## monoclinic Ga2O3, Pt dopant on a Ga site (Pt(Ga)), 4i lattice site bonded to 6 O, mean bond length 2.00 Å, formation energies referenced to the elements in their standard phases
rev-vdW-DF2 with HSE06 band edges results
remark: not checked against measurements
formation energy with Fermi level in mid gap: 3.52 eV
most stable charge with Fermi level in mid gap: 1 e